Computed values

Q: What does DFT-HSE06 give for Cu2GeTe2Se [Imm2]?
A: The calculated band gap is 0.00 eV.